First-principles data

r²SCAN+rVV10 run on HgGaSbTe in R3m, plane: (0 0 1), along: 1 0 0 finished: ideal shear strength (ISS) = 2.0 GPa, γ at τ_max = 18 %
r²SCAN+rVV10 run on ThSbTe in P4/nmm, plane: (0 0 1), along: 1 0 0 finished: ideal shear strength (ISS) = 7.0 GPa, γ at τ_max = 28 %